Calculated properties

Within PBEsol + Landauer transport, W at the Σ27 (115)[1-10] symmetric tilt grain boundary in fcc Cu (substituting for Cu, 3.01 solute atoms per nm²) (remark: the same calculation in r2SCAN missed its lab check on pure metals' clean boundaries; may depend on the cell's size; may not be converged) is found to have a specific resistance added to the clean boundary's of 0.413 fΩ m², a specific resistance of 0.534 fΩ m², a mean electron reflection probability of 37.7 % and a Landauer conductance per area of 0.7056 ×10¹⁵ S/m².
The S primary knock-on atom (PKA) in moly disulfide (2H polytype, bonded to 3 Mo, 150-atom cell at 0 K, at r2SCAN+rVV10's lattice, kicked along [-0.11 -0.89 1 -0.55], 104° from pointing at a bonded neighbour, on a line that passes 1.1 Å from the S atom 4.7 Å ahead, one trajectory after a recoil of 14.3 eV) was studied in r2SCAN molecular dynamics, where its potential energy over the perfect crystal's (at 443.9 fs) equals 8.94 eV.